Calculated properties

| compound | symmetry | theory | remark | energy relative to the rocksalt structure [meV/atom] |
|---|---|---|---|---|
| LiI (lithium iodide) | P6<sub>3</sub>/mmc, hexagonal | PBEsol+SOC | doubtful: it includes the strain energy of another functional's geometry | -0.78 |